Within PBEsol+DMFT, Mn2FeCo5B4 (space group Cm, No. 8) is found to have a largest lasting moment of a d shell in the paramagnet of 1.517 μB and a largest instantaneous moment of a d shell of 2.391 μB.